| formula | system | method | remark | result |
|---|---|---|---|---|
| wurtzite ZnO co-doped with Li (8.33% of cation sites) and Sc (8.33% of cation sites) | stress-free, one quasi-random Zn40Li4Sc4O48 cell, single domain | PBEsol | not checked against measurements | elastic constant C11 183 GPa; elastic constant C12 111 GPa; elastic constant C13 93 GPa; elastic constant C33 155 GPa; elastic constant C44 35 GPa |
| polar orthorhombic (Pca21) Hf0.5Zr0.5O2 with Si on 9.38% of the cation sites | stress-free, one quasi-random Zr15Hf14Si3O64 cell, single domain, axis 1 the long one and 3 along the polarization as counted from fluorite | LDA | not checked against measurements | elastic constant C11 355 GPa; elastic constant C22 380 GPa; elastic constant C33 380 GPa; elastic constant C23 138 GPa; elastic constant C13 122 GPa; elastic constant C12 148 GPa |
| wurtzite-type AlN with lanthanum substituted on 16.7% of the cation sites | stress-free, one quasi-random Al40La8N48 cell, single domain | PBEsol | not checked against measurements | elastic constant C11 268 GPa; elastic constant C12 129 GPa; elastic constant C13 104 GPa; elastic constant C33 284 GPa; elastic constant C44 73 GPa |
| polar Pca2₁ Hf0.5Zr0.5O2 with cation-site fractions of 12.5% Gd and 12.5% Nb | stress-free, one quasi-random Hf12Zr12Gd4Nb4O64 cell, single domain, axis 1 the long one and 3 along the polarization as counted from fluorite | LDA | not checked against measurements | elastic constant C11 371 GPa; elastic constant C22 380 GPa; elastic constant C33 349 GPa; elastic constant C23 128 GPa; elastic constant C13 118 GPa; elastic constant C12 155 GPa |
| wurtzite AlN with Ca on 12.5% of the cation sites and Ge on 12.5% of the cation sites | stress-free, one quasi-random Al36Ca6Ge6N48 cell, single domain | HSE06 | not checked against measurements | elastic constant C11 326 GPa; elastic constant C12 132 GPa; elastic constant C13 105 GPa; elastic constant C33 312 GPa; elastic constant C44 97 GPa |
| vacancy-compensated Mg-doped Pca2₁ HfO2, Mg on 3.12% of cation sites and vacancies on 1.56% of O sites | (111) film at -3% biaxial strain, one quasi-random Hf31MgO63 cell, single domain, axis 1 the long one and 3 along the polarization as counted from fluorite | r²SCAN+rVV10 | not checked against measurements | elastic constant C11 459 GPa; elastic constant C22 428 GPa; elastic constant C33 407 GPa; elastic constant C23 147 GPa; elastic constant C13 151 GPa; elastic constant C12 194 GPa |
| wurtzite-type ZnO with beryllium substituted on 25% of the cation sites | (0001) film at +2% biaxial strain, one quasi-random Zn36Be12O48 cell, single domain | r²SCAN+rVV10 | not checked against measurements | elastic constant C11 230 GPa; elastic constant C12 118 GPa; elastic constant C13 110 GPa; elastic constant C33 218 GPa; elastic constant C44 56 GPa |
| vacancy-compensated Al-doped Pca2₁ HfO2, Al on 12.5% of cation sites and vacancies on 3.12% of O sites | (001) film at -2% biaxial strain, one quasi-random Hf28Al4O62 cell, single domain, axis 1 the long one and 3 along the polarization as counted from fluorite | LDA | not checked against measurements; a more distorted form of the stress-free polar phase is lower | elastic constant C11 360 GPa; elastic constant C22 388 GPa; elastic constant C33 388 GPa; elastic constant C23 133 GPa; elastic constant C13 98 GPa; elastic constant C12 166 GPa |
| polar orthorhombic (Pca21) HfO2 with Er on 18.8% of the cation sites and compensating vacancies on 4.69% of the O sites | stress-free, one quasi-random Hf26Er6O61 cell, single domain, axis 1 the long one and 3 along the polarization as counted from fluorite | PBEsol | not checked against measurements; the polar phase is strongly distorted | elastic constant C11 321 GPa; elastic constant C22 392 GPa; elastic constant C33 393 GPa; elastic constant C23 131 GPa; elastic constant C13 110 GPa; elastic constant C12 117 GPa |
| wurtzite GaN co-doped with Mg (16.7% of cation sites) and Hf (16.7% of cation sites) | stress-free, one quasi-random Ga32Mg8Hf8N48 cell, single domain | LDA | not checked against measurements | elastic constant C11 288 GPa; elastic constant C12 135 GPa; elastic constant C13 116 GPa; elastic constant C33 251 GPa; elastic constant C44 77 GPa |
| wurtzite GaN co-doped with Zn (4.17% of cation sites) and Ti (4.17% of cation sites) | stress-free, one quasi-random Ga44Zn2Ti2N48 cell, single domain | PBEsol | not checked against measurements | elastic constant C11 331 GPa; elastic constant C12 130 GPa; elastic constant C13 98 GPa; elastic constant C33 362 GPa; elastic constant C44 87 GPa |
| wurtzite-type AlN with gadolinium substituted on 33.3% of the cation sites | (0001) film at +3% biaxial strain, one quasi-random Al32Gd16N48 cell, single domain | r2SCAN | not checked against measurements | elastic constant C11 218 GPa; elastic constant C12 102 GPa; elastic constant C13 106 GPa; elastic constant C33 210 GPa; elastic constant C44 84 GPa |